* Pt5Cu (C2/m): r2SCAN meta-GGA volume-normalized absorption cross section of a small nanosphere in water (400–700 nm) 13 μm²/μm³, volume-normalized absorption cross section of a small nanosphere in water (700–1350 nm) 2.0 μm²/μm³
* Sr2SnSb4 (P-4m2): r²SCAN+rVV10 volume-normalized absorption cross section of a small nanosphere in water (400–700 nm) 13 μm²/μm³, volume-normalized absorption cross section of a small nanosphere in water (700–1350 nm) 9.8 μm²/μm³
* Al1 Mg2 Si2 (P-1, no. 2): r2SCAN meta-GGA volume-normalized absorption cross section of a small nanosphere in water (400–700 nm) 8.8 μm²/μm³, volume-normalized absorption cross section of a small nanosphere in water (700–1350 nm) 5.2 μm²/μm³
* Nb1 Ni8 (I4/mmm, no. 139): r2SCAN meta-GGA volume-normalized absorption cross section of a small nanosphere in water (400–700 nm) 10 μm²/μm³, volume-normalized absorption cross section of a small nanosphere in water (700–1350 nm) 3.2 μm²/μm³
* Sr2Mg3 (Fdd2): r2SCAN meta-GGA volume-normalized absorption cross section of a small nanosphere in water (400–700 nm) 44 μm²/μm³, volume-normalized absorption cross section of a small nanosphere in water (700–1350 nm) 3.7 μm²/μm³
* B4 C3 Cu4 Y3 (I4/mmm, no. 139): r2SCAN meta-GGA volume-normalized absorption cross section of a small nanosphere in water (400–700 nm) 19 μm²/μm³, volume-normalized absorption cross section of a small nanosphere in water (700–1350 nm) 10 μm²/μm³
* Al8 Pd1 Ti2 (P4/mmm, no. 123): r2SCAN meta-GGA volume-normalized absorption cross section of a small nanosphere in water (400–700 nm) 13 μm²/μm³, volume-normalized absorption cross section of a small nanosphere in water (700–1350 nm) 6.3 μm²/μm³
* In1 Mg1 Y1 Zn1 (F-43m, no. 216): r2SCAN meta-GGA volume-normalized absorption cross section of a small nanosphere in water (400–700 nm) 11 μm²/μm³, volume-normalized absorption cross section of a small nanosphere in water (700–1350 nm) 6.4 μm²/μm³